Fe14CoNi (Cmmm), -0.5% biaxial strain in the (001) plane | MACE-MPA-0 (machine-learned potential) | volume: 11.8 Å^3/atom
cubic VTiC₂ (Fd3̄m, #227) | GFN1-xTB (tight binding) | volume: 9.1 Å^3/atom
rhombohedral Fe₃SO₆ (R3, #146), P = 5 GPa | GGA-PBEsol | volume: 10.8 Å^3/atom
monoclinic C₂SiN₄ (Pm, #6) | SevenNet-l3i5+D3(BJ) (machine-learned potential) | volume: 7.4 Å^3/atom
wurtzite BeTe (P63mc) | GGA-PBEsol | volume: 22.1 Å^3/atom
monoclinic ordered Bi₂S₁.₅Te₁.₅ (C2/m, #12), P = 3 GPa | PET-OMat-S+D3(BJ) (machine-learned potential) | volume: 28.3 Å^3/atom
WTiNb2O8 (Pm) | GGA-PBEsol | volume: 11.2 Å^3/atom
monoclinic AlInCu₂O₄ (C2/m, #12), (001)-plane biaxial strain: -0.5% | SevenNet-0 (machine-learned potential) | volume: 12.2 Å^3/atom